formula  space group  functional  theoretical density [g/cm³]  ⟨d_NN⟩ [angstrom]  unit-cell parameter a [angstrom]  unit cell dimension c [angstrom]  mean distance d_avg of the 4 nearest atoms from the Au site [angstrom]
hexagonal AuGaS₂  P-6m2  PBE+D3(BJ)  6.113  2.356  3.823  14.20  2.451